{"formula": "Bi2AuNi9", "sg": "P4/mmm", "xc": "TM", "remark": "doubtful: it includes the strain energy of another functional's geometry", "formation energy [eV/atom]": 0.1}
{"formula": "TiSnSe4", "sg": "C2", "xc": "rVV10", "density of states within about 0.4 eV of the Fermi level [states/eV per atom]": 0.396}
{"formula": "SiO2", "sg": "P6222", "case": "-2.4% uniaxial strain along [0001]", "xc": "non-SCC DFTB (tight binding)", "energy relative to the unstrained cell [meV/atom]": 2.207, "uniaxial stress, positive in tension [GPa]": -2.193}
{"formula": "TiRaF6", "sg": "R-3m", "xc": "PBEsol", "hole mass (harmonic mean over directions) [m_e]": 3.353}
{"formula": "In4Al2NAs5", "sg": "P3m1", "xc": "r2SCAN", "lattice constant a [Å]": 4.087, "lattice constant c [Å]": 20.09, "density [g/cm³]": 5.154, "mean distance to the nearest neighbour [Å]": 2.409, "shortest distance from In to its first shell of neighbours [Å]": 2.416, "longest distance from In to its first shell of neighbours [Å]": 2.649}
{"formula": "Ti2W10Al3Cu", "sg": "Fmm2", "case": "+4.5% biaxial strain in the (001) plane", "xc": "CHGNet 0.3.0 (machine-learned potential)", "energy relative to the unstrained cell [meV/atom]": 74.54, "mean in-plane stress, positive in tension [GPa]": 16.00}
{"formula": "filled skutterudite Os4LaAs12", "case": "ε = -2.4% along [111], all other strain components zero", "xc": "r2SCAN", "density of states within about 0.4 eV of the Fermi level [states/eV per atom]": 0.543, "energy relative to the unstrained cell [meV/atom]": 8.759, "uniaxial stress, positive in tension [GPa]": -6.478}
{"formula": "In3ScS6", "sg": "R-3", "case": "biaxial ε∥ = -1%, (10-10) plane", "xc": "r2SCAN", "mean electron effective mass [m_e]": 0.19}
{"formula": "VMo4Sn", "sg": "Cmmm", "xc": "r2SCAN", "longest distance from Mo to its first shell of neighbours [Å]": 3.277}
{"formula": "PtMn2Cr", "sg": "Fm-3m", "case": "lattice fixed to that of CrMn2Co", "xc": "vdW-DF-C09", "remark": "doubtful", "net magnetic moment [μB/atom]": 1.3}
{"formula": "WC", "sg": "P63/mmc", "case": "lattice fixed to that of WN", "experiment": "unstrained WC (P-6m2): band gap = 0 eV (a metal, no gap)", "xc": "MS2", "calculated band gap [eV]": 0.0}
{"formula": "IrGe4", "sg": "P3121", "xc": "r2SCAN", "remark": "doubtful: the average over energy may be far from the value at the Fermi level itself, and can even change the other way", "density of states within about 0.4 eV of the Fermi level [states/eV per atom]": 0.208}
{"formula": "Mg4SrBa3", "sg": "P4/mmm", "xc": "PET-MAD-S 1.6 (machine-learned potential)", "volume [Å³/atom]": 41}
{"formula": "rock-salt GaN", "sg": "Fm-3m", "case": "-0.75% biaxial strain in the (110) plane", "xc": "N12", "energy relative to the unstrained cell [meV/atom]": 1.153, "mean in-plane stress, positive in tension [GPa]": -3.729}
{"formula": "Sn4CuAu4", "sg": "I-42m", "xc": "MACE-MPA-0 (machine-learned potential)", "lowest optical phonon at the zone centre (negative if imaginary) [cm⁻¹]": 28.17}
{"formula": "V5B6", "sg": "Cmmm", "case": "biaxial ε∥ = +2.4%, (001) plane", "xc": "LDA", "density of states within about 0.4 eV of the Fermi level [states/eV per atom]": 0.400}
{"formula": "CdNaF3", "sg": "Pm-3m", "xc": "PBEsol", "volume [Å³/atom]": 17}
{"formula": "AlCu2Ag", "sg": "Pm", "case": "ε = +2.4% along [010], all other strain components zero", "xc": "PBEsol", "density of states within about 0.2 eV of the Fermi level [states/eV per atom]": 0.296, "uniaxial stress, positive in tension [GPa]": 4.141}
{"formula": "MnTiAs", "sg": "P-62m", "case": "parallel spin alignment", "xc": "r2SCAN", "remark": "doubtful", "volume [Å³/atom]": 15}
{"formula": "GaIn3Se4", "sg": "P3m1", "case": "ε = -2.4% along [11-20], all other strain components zero", "xc": "r2SCAN+D3(BJ)", "mean distance to the nearest neighbour [Å]": 2.585, "shortest distance from Se to its first shell of neighbours [Å]": 2.499, "longest distance from Se to its first shell of neighbours [Å]": 2.622}
{"formula": "Cd5OS4", "sg": "I-4m2", "xc": "PBEsol", "remark": "without LO-TO splitting", "highest zone-center phonon frequency [cm-1]": 364}
{"formula": "Ga3InSbAs3", "sg": "P3m1", "xc": "PET-OMat-S (machine-learned potential)", "shear modulus (Hill average) [GPa]": 28.25, "Young's modulus (Hill average) [GPa]": 71.46, "elastic constant C11 [GPa]": 91.11, "elastic constant C12 [GPa]": 34.95, "elastic constant C13 [GPa]": 23.33, "elastic constant C33 [GPa]": 110.7}
{"formula": "Pb6S2SeTe3", "sg": "Pmmm", "case": "biaxial ε∥ = +0.75%, (001) plane", "xc": "HSE06", "lattice constant a [Å]": 4.484, "lattice constant b [Å]": 6.371, "lattice constant c [Å]": 13.30, "density [g/cm³]": 7.734, "mean distance to the nearest neighbour [Å]": 3.139, "shortest distance from Pb to its first shell of neighbours [Å]": 3.110}
{"formula": "B4BiAsSb2", "sg": "Amm2", "xc": "LDA", "median energy of the optical transitions [eV]": 4.506}
{"formula": "Zn2CdO3", "sg": "Cmc21", "xc": "PBEsol", "remark": "without LO-TO splitting", "highest zone-center phonon frequency [cm-1]": 522}
{"formula": "CsCl-type RuHf", "case": "-1.5% uniaxial deformation along [111]", "xc": "r2SCAN", "remark": "without LO-TO splitting", "highest zone-center phonon frequency [cm-1]": 180}
{"formula": "Cd5BeS4Te2", "sg": "P3m1", "xc": "r2SCAN", "lattice constant a [Å]": 4.204, "lattice constant c [Å]": 20.77, "density [g/cm³]": 4.985, "mean distance to the nearest neighbour [Å]": 2.505}
{"formula": "Al5NiWTi", "sg": "P2", "xc": "PBEsol", "density of states within about 0.2 eV of the Fermi level [states/eV per atom]": 0.601}
{"formula": "In8W", "sg": "I4/mmm", "xc": "HSE06", "volume [Å³/atom]": 23}
{"formula": "Ti2CaKO6", "sg": "P4/mmm", "xc": "PBEsol", "volume [Å³/atom]": 12}
{"formula": "ZnBeSeTe", "sg": "Pmm2", "case": "biaxial ε∥ = -3%, (010) plane", "xc": "HSE06", "calculated smallest direct gap [eV]": 1.919}
{"formula": "TiCoAgAl", "sg": "I-4m2", "xc": "EAM (force field)", "remark": "without LO-TO splitting", "highest zone-center phonon frequency [cm-1]": 305}